Computed values

| crystal | symmetry | system | functional | work function [eV] |
|---|---|---|---|---|
| Ti<sub>4</sub>WIr<sub>3</sub> | #139 | (104) surface | r²SCAN | 3.90 |